DFT results

Within vdW-DF-cx, NbAgCo3Ni (space group R3m) (-0.75% biaxial strain in the (0001) plane) is found to have a magnetic moment of 0.44 Bohr magnetons per atom.